Ga2NAs(11-20) surface (space group R3m) (film 3.6 angstroms in thickness) was studied in DFT (r2SCAN), where its E_vac − E_VBM equals 5.69 eV.
Within DFT (PBEsol), the (100) facet of thallium bismuth selenide (Tl5BiSe4) (space group C2/m) (film 8.4 angstroms in thickness) is found to have an E_vac − E_VBM of 4.23 eV.
In3Ga2As3Sb2(010) surface (space group Imm2) (film 8.7 angstroms in thickness) was studied in DFT (PBEsol), where its E_vac − E_VBM equals 4.47 eV.
Within r2SCAN+D4, the (100) surface of Zn3SSe2 (space group I-4m2) (3.9 Å film) is found to have an E_vac − E_VBM of 6.06 eV.
A sheet of InPbClI2 was studied in DFT (PBEsol), where its E_vac − E_VBM equals 5.52 eV.
MgCd4S3Te2(100) surface (space group I-4m2) (film 6.5 angstroms in thickness) was studied in TM, where its E_vac − E_VBM equals 5.29 eV.
A sheet of RhPoBr (space group C2/m) (1 layer) was studied in rVV10, where its E_vac − E_VBM equals 5.23 eV.
MgHg4SeTe4(100) surface (space group Imm2) (film 9.1 angstroms in thickness) was studied in rSCAN, where its E_vac − E_VBM equals 5.30 eV.